| formula | symmetry | case | method | defect magnetic moment μ in the q = -2 state [Bohr magnetons] |
|---|---|---|---|---|
| monoclinic hafnium oxide | P2<sub>1</sub>/c, #14 | (Zr<sub>Hf</sub> + Ca<sub>Hf</sub>) complex | hybrid DFT (HSE06) | 0 |